First-principles data

* α-Al2O3 (R-3c), La on Al's site next to interstitial Cu, charge 0, spin 1/2, about C1 symmetry, nucleus: La with 9 O at 2.15 to 2.95 Å, part of the defect, 2.78 Å from the atom with the most spin: r²SCAN on HSE06 geometries (remark: hardly checked against measurements for such a metal; this charge is never the stable one; the isotropic part lacks core polarization) isotropic ¹³⁹La hyperfine coupling a 167 MHz, axial ¹³⁹La hyperfine coupling b (A∥ = a + 2b) 18.1 MHz
* amorphous In-Ga oxide (In:Ga = 1:5), Ga atom (bonded to 6 O at 1.80 to 2.23 Å), defect-free, quenched sample 5: LAK on r²SCAN geometries (remark: such values missed their lab check; a learned potential made the glass) quadrupole coupling C_Q of ⁷¹Ga -38.6 MHz
* O vacancy near the interface of amorphous Al$_{2}$O$_{3}$ on monolayer WSe$_{2}$, 4.8 Å from interface 1 in a-Al$_{2}$O$_{3}$, coordinated by 3 Al: HISS (remark: one site in one model; a metastable level in HSE06; the same calculation in HSE06 missed its lab check) transition level above valence band of monolayer WSe2 (+1/0) 0.66 eV
* a-SiO$_{2}$ terminated by OH at an areal density of 4.1 nm⁻², band of the O-H stretch of hydrogen-bonded OH bonded to Si (the lower in wavenumber of 2 such; one mode per cell) at the reacting site after the step O-H* + O-Ru(C5H5)* → (O)2Ru* + CpH (earlier: RuCp2 binds at O-H and loses Cp as CpH), cell covering 1.5 square nanometres: DFT-PBEsol (remark: such values missed their lab check in r2SCAN+rVV10; one small patch, and a learned potential made the glass; the product may have lower forms) harmonic wavenumber 3215 cm-1
* In-Ga-O in the amorphous phase (In:Ga at. ratio 2:1), O atom (bonded to 3 In and 1 Ga; 2.98 Å from the defect) at an O vacancy (charge 0; the missing O was bonded to 1 In and 2 Ga; nearest metals In at 1.8 Å, Ga at 1.8 Å, Ga at 2.7 Å, Ga at 3.0 Å and In at 3.6 Å): HSE06 on r²SCAN geometries (remark: such values missed their lab check; a learned potential made the glass; the structure isn't a minimum in HSE06; it may ionize in a larger cell; the sign means little, as η is near 1) quadrupole coupling C_Q of ¹⁷O 2.39 MHz
* amorphous Ga-Zn oxide (Ga:Zn = 1:1), Zn atom (neighbours O at 1.90, 1.95 and 2.05 Å; nearest metal Zn at 2.85 Å; 2.08 Å from the defect) with the most spin in its sphere at an O vacancy holding one H (charge 0; as H on metal; the missing O was bonded to 1 Ga and 2 Zn; nearest metals Ga at 1.7 Å, Zn at 2.0 Å, Zn at 2.1 Å, Ga at 2.9 Å and Zn at 3.3 Å): DFT (r2SCAN) (remark: a learned potential made the glass; it may ionize in a larger cell; this form is never the stable one in HSE06) net s spin on the atom (in its PAW sphere) 0.114 electrons, net p spin on the atom (in its PAW sphere) 0.073 electrons, net d spin on the atom (in its PAW sphere) -0.008 electrons
* Si–O bond cleavage in Si(OSiH$_{3}$)$_{2}$(OCH$_{3}$)-OSiH$_{3}$ (a cluster model of SiO$_{2}$) by H$_{3}$PO$_{4}$ in aqueous solution, microsolvated by 3 extra waters, 1 mol/L etchant, associative route: ωB97M-V/SMD//B3LYP-D4 (remark: this method missed its lab check) electronic energy of the third transition state relative to the separated reactants (Si-O breaks) -7.1 kJ/mol, electronic energy of the product complex relative to the separated reactants -42.1 kJ/mol
* reaction Ta(NH3)(Cp)* → Ta(Cp)* + NH3* on N-terminated ε-TaN(10-11): RPBE//rev-vdW-DF2 (remark: this method puts whole depositions too far uphill) reaction energy (each species adsorbed separately) -1.21 eV
* 3R-MoS$_{2}$ (R3m, no. 160), palladium incorporated on the molybdenum sublattice, μ$_{i}$ = μ$_{i}$(pure element) for every species: hybrid DFT (HSE06) (remark: a hybrid suits this metal reservoir poorly; not checked against measurements) formation energy with Fermi level at valence band top (charge 0) 5.22 eV
* ordered Ga$_{0.75}$Al$_{0.25}$P (P$\bar{4}$3m, no. 215), gold incorporated on the aluminum sublattice, ordered alloy: DFT (r2SCAN) distance from the Au atom to its nearest neighbour, P (charge -1) 2.40 Å, displacement of the Au atom from the lattice site (charge -1) 0.02 Å, distance from the Au atom to its nearest neighbour, P (charge -2) 2.40 Å, displacement of the Au atom from the lattice site (charge -2) 0.02 Å
* MgZnO2 (Pmc21) with Zr on 6.25% of the Mg sites (1.3×10²¹ cm⁻³), ordered alloy, periodic array of neutral dopants, at the undoped r2SCAN lattice, no spin-orbit coupling: LAK on r²SCAN geometries (remark: not checked against measurements) mean energy of the lowest Zr d level in the conduction band (above the valence band edge) 4.98 eV, bottom of the lowest Zr d level in the conduction band (above the valence band edge) 4.87 eV, top of the lowest Zr d level in the conduction band (above the valence band edge) 5.10 eV, filling of the lowest Zr d level in the conduction band 0.0 %, share on Zr of the lowest Zr d level in the conduction band 74 %
* F diffusion in the Cu bulk: DFT-PBEsol (remark: the same calculation in r2SCAN missed its lab check) energy of the substitutional F above the most stable state of F there 0.00 eV, energy of the pair of substitutional F and a vacancy on Cu sites above the most stable state of F there 0.59 eV, energy of the interstitial F above the most stable state of F there 1.00 eV
* ZrSiO$_{4}$ (I4$_{1}$/amd, no. 141), palladium interstitial: hybrid DFT (HSE06) distance from the Pd atom to its nearest neighbour, Si (charge -3) 2.22 Å
* gas-phase dissociative ionization e⁻ + Pd(MeCp)(allyl) → Pd(allyl) + MeCp⁺ + 2 e⁻: PBE0-D3(BJ)//ωB97X-D3(BJ) (remark: not checked against measurements; a ground state's spin is unsure) thermochemical threshold energy at 0 K 10.94 eV
* Ni$_{2}$Al$_{3}$ (P$\bar{3}$m1, no. 164), vacancy-mediated migration of scandium, from substitutional Sc on the Ni sublattice plus an Ni vacancy, the most stable pair having Sc on an Al site: RPBE on r²SCAN geometries (remark: not checked against measurements; may not be converged with the cell's size; the host rearranges differently round the pair and the lone vacancy) solute-vacancy binding energy (positive if they attract) 1.43 eV
* isolated slab with 6 metal-atom layers built from bulk P21/c Hf$_{0.5}$Zr$_{0.5}$O$_{2}$ in the ($\bar{1}$11) orientation, Hf and Zr in alternate planes, 2×1 cell, bare, doped with 2 La for Hf and 1 O vacancy per 88 Å² cell, dopants in the outermost cation layer: PBEsol on r²SCAN+rVV10 geometries (remark: not checked against measurements) solution energy (taking up hexagonal La2O3 and giving off monoclinic HfO2) -0.708 eV per La, change on doping in the vacuum-level step (face near the dopants minus far face) -0.79 eV
* H-terminated Ge(100)-(2×1) with one H per dimer atom, reaction Ge-H* + SiH2(NEt2)2 → Ge-SiH2(NEt2)* + HNEt2 (ligand exchange on a hydrogen-ended surface), cell cross-section 1.28 nm² parallel to the surface: HSE06-D3(BJ)//r²SCAN+rVV10 (remark: not checked against measurements) adsorption energy before reaction (negative if bound) -0.79 eV, reaction energy (from the separated reactants to the separated products) -0.32 eV, reaction energy (from the separated reactants to the adsorbed products, before desorption) -0.63 eV, desorption energy of the gaseous product 0.31 eV
* one Cd atom on substrate-free monolayer 1H-WSe$_{2}$ with a W-centred vacancy including three of its first-shell Se atoms (cut from the top face): HSE06+rVV10 on r²SCAN+rVV10 geometries (remark: not checked against measurements; leaving the opening costs more) barrier to pass through the sheet from where it lands (from above) 0.41 eV, barrier to pass through the sheet from where it lands (from below) 0.20 eV
* monoclinic ZrO$_{2}$, gallium incorporated on the zirconium sublattice paired with titanium incorporated on the zirconium sublattice, charge 0, spin 1/2, about C1 symmetry, nucleus: Zr with 7 O at 2.05 to 2.23 Å, 2.15 Å from the atom with the most spin: hybrid DFT (HSE06) (remark: not checked against measurements; a lower, rearranged state exists) quadrupole coupling eQVzz/h of ⁹¹Zr -31.8 MHz, field-gradient asymmetry η 0.38
* reactant complex of the gas-phase protolysis Ru(acac)2(CO)2 + CH3CH(CH3)OH → Ru(CH3CH(CH3)O)(acac)(CO)2 + Hacac, singlet; Hacac: acetylacetone (enol), acac: acetylacetonate: ωB97X-D3(BJ) entropy at 298 K and 1 bar relative to the separated reactants -177.6 J/(mol K), total Hirshfeld charge on the first reactant's atoms 0.05 e
* the reaction HfI4(g) + 2 SiH4(g) → HfSi2(s) + 2 H2(g) + 4 HI(g): rev-vdW-DF2 (remark: this method missed its lab check, putting depositions too far uphill) electronic reaction energy 2.84 eV, reaction free energy with each gas at 1 bar (200 °C) 1.01 eV, reaction free energy with each gas at 1 bar (300 °C) 0.68 eV, reaction free energy with each gas at 1 bar (400 °C) 0.34 eV
* initially bare anatase TiO$_{2}$(001) surface at an adsorbed HBr coverage of 7.0 nm⁻², simulation cell with a 1.28 nm² cross-section parallel to the surface: r²SCAN+rVV10 (remark: a rebuilt layer, which a real surface needn't reach; from a provisional projection; the starting surface has a lower form) mean H-O ICOHP (added H bonded to 1 O) -8.79 eV, mean H-O bond order ICOBI (added H bonded to 1 O) 0.71
* clean AlN(10$\bar{1}$0) slab, surface Al atom (bonded to 3 N, and to O of the adsorbate; 0.1 Å above the adsorbate-free surface's top heavy atom) beside intact adsorbed hexafluoroacetylacetone (enol), at a coverage of 1.08/nm²: r²SCAN ΔSCF on r²SCAN+rVV10 geometries (remark: its lab check passed, but had no case like this; at best metastable, as a reacted form is lower) core-level Al 2p3/2 binding-energy shift (relative to the substrate's own line) 1.07 eV, initial-state part of the Al 2p3/2 shift (relative to the substrate's own line) 0.82 eV, final-state (screening) part of the Al 2p3/2 shift (relative to the substrate's own line) 0.25 eV
* the reaction CHCNH2* → CHCNH* + H* on Co/Si-terminated CoSi2(110): optB88-vdW//rev-vdW-DF2 (remark: not checked against measurements) reaction energy (each species adsorbed separately) 0.46 eV
* amorphous In-Ga-Zn oxide (In:Ga:Zn = 3:2:1), hydroxyl's O at interstitial H (charge +1): r²SCAN with half a core hole (remark: such values missed their lab check; a learned potential made the glass; some sites include a lasting rearrangement of the glass) scatter (1σ) of the shift of the centroid of the O K-edge absorption (over 32 sites) 0.28 eV, shift of the centroid of the O K-edge absorption (relative to the same atom without the defect, mean over the 3 sites where it's bonded to 1 Ga and 1 Zn) 1.25 eV, shift of the centroid of the O K-edge absorption (relative to the same atom without the defect, mean over the 4 sites where it's bonded to 2 In) 1.33 eV, shift of the centroid of the O K-edge absorption (relative to the same atom without the defect, mean over the 8 sites where it's bonded to 2 In and 1 Ga) 1.38 eV, shift of the centroid of the O K-edge absorption (relative to the same atom without the defect, mean over the 4 sites where it's bonded to 2 In and 1 Zn) 1.29 eV, shift of the centroid of the O K-edge absorption (relative to the same atom without the defect, mean over the 5 sites where it's bonded to 1 In and 1 Ga) 1.57 eV
* HfO$_{2}$ (monoclinic, P21/c) with an overall La cation-site occupancy of 12.5%, a compensating O-site vacancy fraction of 3.12% and dopants filling in sequence consecutive cation planes parallel to the polar phase's ac plane, no external stress, supercell composition Hf$_{28}$La$_{4}$O$_{62}$: DFT-PBEsol (remark: not checked against measurements) mean optical permittivity 4.92
* lone Fe adatom on stepped Pd(111) at the B step (triangular microfacet): r²SCAN+rVV10 (remark: this method missed its lab check on metal adatoms; the adatom is metastable, as it's lower once it enters or rearranges the surface; the slab's magnetism may be an artefact) adsorption energy at the step's foot, from the free atom (negative if bound) -5.070 eV
* ordered In$_{0.75}$Al$_{0.25}$As (P$\bar{4}$3m, no. 215), bismuth incorporated on the arsenic sublattice, ordered structure, atoms exchanged with the bulk elements: rev-vdW-DF2 with HSE06 band edges (remark: not checked against measurements) formation energy with Fermi level in mid gap 1.16 eV, most stable charge with Fermi level in mid gap 0.00 e
* elementary step CH$_{3}$C(O)$_{2}$CHC(C)O* + * → CH$_{3}$C(O)$_{2}$CHCO* + C* on Rh(100): harmonic transition-state theory on optB88-vdW//rev-vdW-DF2 (remark: the same calculation in rev-vdW-DF2 missed its lab check on barriers) log10 of the forward rate constant in s⁻¹ (200 °C) 4.6, log10 of the forward rate constant in s⁻¹ (300 °C) 6.1, log10 of the forward rate constant in s⁻¹ (400 °C) 7.3, log10 of the backward rate constant in s⁻¹ (300 °C, per site at unit coverages) -2.5
* ordered Ga$_{0.125}$Al$_{0.875}$N (Cm, no. 8), manganese interstitial, ordered alloy: hybrid DFT (HSE06) (remark: a lower state may be missing; a charge may not be stable; this method missed its lab check on levels) emission width at 300 K (hole capture at charge -1) 0.68 eV
* solid Hg(S2CNMe2)2, molecular crystal, space group C2/c, 2 formula units per primitive cell: r²SCAN-D4//rev-vdW-DF2 (remark: the same calculation in rev-vdW-DF2 missed its lab check on differences between like compounds; the molecule's bonding changes as it leaves the crystal) static sublimation energy (no vibrations) 153.3 kJ/mol, sublimation enthalpy at 298 K 149.2 kJ/mol, D4 dispersion part of the static sublimation energy 76.2 kJ/mol
* zinc-blende GaAs (F-43m), Si on Ga's site next to a vacancy of Ga, charge -1, spin 1/2, about C1 symmetry, nucleus: As with 4 Ga at 2.45 to 2.48 Å, 4.08 Å from the atom with the most spin: hybrid DFT (HSE06) (remark: the isotropic part lacks core polarization; in a test radical the isotropic part was over 25% off the all-electron value) principal ⁷⁵As hyperfine value (smallest in size) 1.74 MHz, principal ⁷⁵As hyperfine value (middle in size) 2.55 MHz, principal ⁷⁵As hyperfine value (largest in size) 52.9 MHz